{"compound": "Co3Cu3Al2", "space_group": "Amm2", "system": "+1.5% isotropic strain within the (001) plane", "method": "MACE-MPA-0 (machine-learned potential)", "strain energy [meV atom⁻¹]": 3.833, "avg. in-plane stress (+ = tension) [GPa]": 3.376}
{"compound": "LiAlSe2", "space_group": "I-42d", "system": "-0.8% uniaxial strain along [100]", "method": "PET-OMAD-S (machine-learned potential)", "strain energy [meV atom⁻¹]": 0.150, "uniaxial normal stress (compression negative) [GPa]": -0.266}
{"compound": "Ta9Ir", "space_group": "C2/m", "system": "under uniaxial strain of +2% in the [010] direction, other dimensions fixed", "method": "SevenNet-l3i5 (machine-learned potential)", "strain energy [meV atom⁻¹]": 5.479, "uniaxial normal stress (compression negative) [GPa]": 4.762}
{"compound": "Zr4S2Se5Te", "space_group": "P3m1", "system": "+1.5% biaxial (0001) strain at constant perpendicular cell length", "method": "r²SCAN+D3(BJ)", "strain energy [meV atom⁻¹]": 4.802, "avg. in-plane stress (+ = tension) [GPa]": 2.020}
{"compound": "Sr2CaBi2", "space_group": "Cmc21", "system": "+2% isotropic strain within the (001) plane", "method": "GGA-PBEsol", "strain energy [meV atom⁻¹]": 3.764, "avg. in-plane stress (+ = tension) [GPa]": 0.826}
{"compound": "Ta8Nb2Pd", "space_group": "C2/m", "system": "ε_[010] = -1.6%, uniaxial", "method": "SevenNet-0 (machine-learned potential)", "strain energy [meV atom⁻¹]": 0.948, "uniaxial normal stress (compression negative) [GPa]": -1.050}
{"compound": "Ca3RhCu", "space_group": "P21/m", "system": "+1.6% isotropic strain within the (100) plane", "method": "GGA-PBEsol", "strain energy [meV atom⁻¹]": 2.464, "avg. in-plane stress (+ = tension) [GPa]": 1.105}
{"compound": "TlInB2O6", "space_group": "R-3", "system": "-3% isotropic strain within the (11-20) plane", "method": "PET-OMAD-S (machine-learned potential)", "strain energy [meV atom⁻¹]": 13.95, "avg. in-plane stress (+ = tension) [GPa]": -6.994}
{"compound": "RhAgCu5Al", "space_group": "Pmm2", "system": "+1.12% shear, axes [010] and [001]", "method": "SevenNet-l3i5 (machine-learned potential)", "strain energy [meV atom⁻¹]": 0.221, "shear stress component [GPa]": 0.473}
{"compound": "K4WO5", "space_group": "I4", "system": "+2% biaxial (110) strain at constant perpendicular cell length", "method": "r²SCAN", "strain energy [meV atom⁻¹]": 3.266, "avg. in-plane stress (+ = tension) [GPa]": 1.413}
{"compound": "tricalcium divanadate", "space_group": "C2/m", "system": "ε_[010] = -2.25%, uniaxial", "method": "PET-OMat-S (machine-learned potential)", "strain energy [meV atom⁻¹]": 2.316, "uniaxial normal stress (compression negative) [GPa]": -2.401}
{"compound": "Na2PtC6N6", "space_group": "P-31m", "system": "+1% isotropic strain within the (0001) plane", "method": "GGA-PBEsol", "strain energy [meV atom⁻¹]": 0.099, "avg. in-plane stress (+ = tension) [GPa]": 0.197}
{"compound": "AlB4N5", "space_group": "I-4m2", "system": "-1.5% isotropic strain within the (100) plane", "method": "PET-MAD-S 1.6+D3(BJ) (machine-learned potential)", "strain energy [meV atom⁻¹]": 8.359, "avg. in-plane stress (+ = tension) [GPa]": -13.78}
{"compound": "BaTiSe3", "space_group": "P63/mmc", "system": "-1% uniaxial strain along [0001]", "method": "r²SCAN", "strain energy [meV atom⁻¹]": 0.883, "uniaxial normal stress (compression negative) [GPa]": -0.905}
{"compound": "CsNaOsO4", "space_group": "I-4", "system": "under uniaxial strain of +2% in the [001] direction, other dimensions fixed", "method": "GGA-PBEsol", "strain energy [meV atom⁻¹]": 0.351, "uniaxial normal stress (compression negative) [GPa]": 0.476}
{"compound": "lanthanum yttriate", "space_group": "R-3", "system": "-0.75% isotropic strain within the (11-20) plane", "method": "PET-MAD-S 1.6 (machine-learned potential)", "strain energy [meV atom⁻¹]": 0.964, "avg. in-plane stress (+ = tension) [GPa]": -1.314}
{"compound": "tetragonal perovskite strontium hafnium oxide", "system": "under uniaxial strain of +1.5% in the [110] direction, other dimensions fixed", "method": "GGA-PBEsol", "strain energy [meV atom⁻¹]": 2.573, "uniaxial normal stress (compression negative) [GPa]": 4.376}
{"compound": "Nb5Te4", "space_group": "I4/m", "system": "ε_[001] = +3%, uniaxial", "method": "r²SCAN", "remark": "doubtful", "strain energy [meV atom⁻¹]": 2.698}
{"compound": "Sr2AuAsO6", "space_group": "C2/m", "system": "+1.5% biaxial (010) strain at constant perpendicular cell length", "method": "HSE", "remark": "doubtful: two programs disagree under PBEsol", "strain energy [meV atom⁻¹]": 4.873}
{"compound": "CrPt2Cd", "space_group": "P4/mmm", "system": "+2.4% uniaxial strain along [110], other dimensions held", "method": "MACE-MPA-0 (machine-learned potential)", "strain energy [meV atom⁻¹]": 5.059, "uniaxial normal stress (compression negative) [GPa]": 4.145}
{"compound": "Li2CdSiS2Se2", "space_group": "Cc", "system": "+0.75% isotropic strain within the (001) plane", "method": "CHGNet 0.3.0 (machine-learned potential)", "strain energy [meV atom⁻¹]": 0.304, "avg. in-plane stress (+ = tension) [GPa]": 0.235}
{"compound": "ferroelectric orthorhombic zirconium(IV) oxide", "system": "-3% isotropic strain within the (010) plane", "method": "PET-MAD-S 1.6 (machine-learned potential)", "strain energy [meV atom⁻¹]": 25.18, "avg. in-plane stress (+ = tension) [GPa]": -12.12}
{"compound": "Sr6Pt2Au", "space_group": "P-31m", "system": "+2.4% biaxial (0001) strain at constant perpendicular cell length", "method": "GGA-PBEsol", "strain energy [meV atom⁻¹]": 8.399, "avg. in-plane stress (+ = tension) [GPa]": 1.433}
{"compound": "In4Te2SeS", "space_group": "R3m", "system": "+2.25% biaxial strain in the (0001) plane, other dimensions held", "method": "PET-OMat-S+D3(BJ) (machine-learned potential)", "strain energy [meV atom⁻¹]": 7.214, "avg. in-plane stress (+ = tension) [GPa]": 1.577}